Calculated properties

Task: estimate the PET-OMAD-S (machine-learned potential) result for In₂CuGa (space group P4/mmm) (remark: doubtful: the cell and its end members may not have kept one structure).
Answer: energy of mixing from In3Ga and Cu3Ga in the Pm-3m structure 183.9 meV/atom